With PBEsol (partly with r2SCAN force constants) + T-matrix and Boltzmann transport, we obtain for a substitutional W impurity at the In site in wurtzite indium mononitride (charge state +3, free-carrier scattering neglected, defect concentration 1 × 10²⁰ cm⁻³, directionally averaged) (remark: the same calculation in r2SCAN missed its lab check on dopants that give free carriers; the defect's scattering is probably a little low; from a small supercell, whose images affect the defect strongly; the host's gap nearly or wholly closes in this functional) a lattice thermal conductivity at 300 K (with only the defect's force-constant change) of 51.4 W/(m K).